First-principles data

Hf5SiN8 [F-43m], Al substituting for Hf (6-fold site), 20% Al / PBEsol / a-axis lattice constant 8.685 Å / average distance from the impurity site to the 6 nearest atoms 2.123 Å / per-atom volume change ΔV/V_0 -4.035 %
trigonal GST-147, Mn on the Sb site (Mn_Sb) (site 2 of 2), sublattice concentration 1/12 / rev-vdW-DF2 / a-axis lattice constant 4.272 Å / unit-cell parameter c 23.59 Å / average distance from the impurity site to the 6 nearest atoms 2.874 Å / per-atom volume change ΔV/V_0 -1.757 %
Ir6MoTi5 [No. 6] / PBEsol / a-axis lattice constant 5.408 Å / length of lattice vector b 4.432 Å / unit-cell parameter c 7.419 Å
Ga3As2Bi [No. 1], Al on the Ga site (Al_Ga) (site 5 of 6), sublattice concentration 1/12 / PBE / a-axis lattice constant 4.224 Å / length of lattice vector b 7.361 Å / unit-cell parameter c 11.18 Å / average distance from the impurity site to the 4 nearest atoms 2.621 Å / per-atom volume change ΔV/V_0 -0.097 %